Calculated properties

When bismuth bromide (BiBr3) (C2/m) is calculated with r2SCAN+D4, the formation energy from the elements is -0.8 eV atom⁻¹. In the lab, BiBr3 (P21/c) shows a formation enthalpy of -276.1 kJ/mol (298 K).